{"compound": "O-site Cl in amorphous In-Ga mixed oxide ([In]:[Ga] = 3:1)", "system": "O site with d(O–Ga) = 1.93 Å and d(O–In) = 2.14, 2.16, 2.27 Å in the defect-free cell, ε_F at CBM, μ = ½E(Cl2) and ½E(O2)", "method": "HISS", "remark": "a learned potential made the glass; not checked against measurements; one site in one model", "formation energy at charge +1 [eV]": 2.64}
{"compound": "oxygen vacancy in amorphous In–Ga–Zn–O (In:Ga:Zn = 3:1:1)", "system": "mean over 4 sites with 3 In around the O site, Fermi level at the conduction band minimum, against ½O2", "method": "HSE", "remark": "a learned potential made the glass; not checked against measurements; some of its traps are shallow in r2SCAN, and may ionise in a larger cell", "formation energy at charge 0 [eV]": 3.00}
{"compound": "cyclo[C(CC)CCHCHCH] adsorbed on Al/Ir-terminated IrAl(110)", "method": "r2SCAN+rVV10//rev-vdW-DF2", "remark": "the same calculation in rev-vdW-DF2 missed its lab check", "energy of formation from CH4(g) and H2(g) [eV]": 10.16}
{"compound": "cyclo[CCCH2CH2CCCH2CH] adsorbed on Ru(0001)", "method": "r2SCAN+rVV10//rev-vdW-DF2", "remark": "the same calculation in rev-vdW-DF2 missed its lab check", "energy of formation from CH4(g) and H2(g) [eV]": 7.96}
{"compound": "interstitial oxygen in low-density amorphous InGaZnO4 (4.75 g/cm³)", "system": "at a site where it rests at charge 0 as a peroxide ion, with O bonded to Zn at 2.01 Å, In at 2.25 Å, and O bonded to Ga at 1.90 Å, In at 2.27 Å, Fermi level at the conduction band minimum, against ½O2", "method": "HSE06 (relaxed in HSE06)", "remark": "a learned potential made the glass; not checked against measurements, and a related check on crystals missed; one site in one model; includes a lasting rearrangement of the glass; a lower form of another sort isn't counted", "formation energy at charge -1 [eV]": 0.06}
{"compound": "Ni/Si-terminated NiSi(111) with adsorbed SiCl2F", "method": "optB88-vdW//rev-vdW-DF2", "remark": "the same calculation in rev-vdW-DF2 missed its lab check", "formation energy relative to HF(g), SiH4(g), HCl(g) and H2(g) [eV]": -4.07}
{"compound": "interstitial H2 in a-InGaZnO with In:Ga:Zn = 1:3:2", "system": "relative to H2 in the gas phase, Fermi level at the CBM, averaged over positions next to voids", "method": "HSE", "remark": "a learned potential made the glass; not checked against measurements", "formation energy of intact H2 in charge state 0 [eV]": 0.23}
{"compound": "atomic Rh adsorbed on Si-terminated MnP-type RhSi(011) (axes b < a < c)", "method": "rev-vdW-DF2", "remark": "this method missed its lab check", "E_form relative to bulk Rh [eV]": 0.70}
{"compound": "SiBrI on Si-terminated tetragonal WSi2(112)", "method": "r2SCAN+rVV10//rev-vdW-DF2", "remark": "the same calculation in rev-vdW-DF2 missed its lab check", "formation energy relative to HBr(g), SiH4(g), HI(g) and H2(g) [eV]": -2.65}
{"compound": "atomic N on Si-terminated PtSi(011) (axes b < a < c)", "method": "RPBE//rev-vdW-DF2", "remark": "the same calculation in rev-vdW-DF2 missed its lab check; the surface itself rearranges", "energy of formation from NH3(g) and H2(g) [eV]": 1.76}
{"compound": "CH3O on Al-terminated Al3Ta(110)", "method": "r2SCAN+rVV10//rev-vdW-DF2", "remark": "the same calculation in rev-vdW-DF2 missed its lab check", "formation energy relative to CH4(g), H2O(g) and H2(g) [eV]": -0.38}
{"compound": "an O vacancy in amorphous Ga-Zn oxide (Ga:Zn = 1:5)", "system": "mean over 7 sites with 1 Ga + 2 Zn around the O site, Fermi level at the conduction band minimum, against ½O2", "method": "HSE", "remark": "a learned potential made the glass; not checked against measurements", "formation energy at charge +2 [eV]": 4.18}
{"compound": "atomic H adsorbed on Al/Ni-terminated NiAl(110) precovered with 7.5 Al(CH3) per nm²", "system": "A = 0.94 nm²", "method": "optB88-vdW//rev-vdW-DF2", "remark": "the same calculation in rev-vdW-DF2 missed its lab check on clean surfaces", "E_form (ref. H2(g)) [eV]": -0.03, "shift in adsorption energy vs. the clean surface (positive if weaker) [eV]": 0.22}
{"compound": "CH3C(CH)NCCH3 on Si-terminated CoSi2(111)", "method": "rev-vdW-DF2", "remark": "this method missed its lab check", "formation energy relative to CH4(g), NH3(g) and H2(g) [eV]": 4.83}
{"compound": "C2 adsorbed at the (011) face of IrSi with Si termination (axis convention b < a < c)", "method": "rev-vdW-DF2", "remark": "this method missed its lab check", "energy of formation from CH4(g) and H2(g) [eV]": 4.34}
{"compound": "AlH[MeC(NMe)2] on the Ni(111) surface", "system": "Me-amd: N,N'-dimethylacetamidinate", "method": "optB88-vdW//rev-vdW-DF2", "remark": "the same calculation in rev-vdW-DF2 missed its lab check; some starts fell apart, so it may be short-lived", "reaction energy to form it from solid aluminum and gaseous CH4, NH3 and H2 [eV]": 1.61}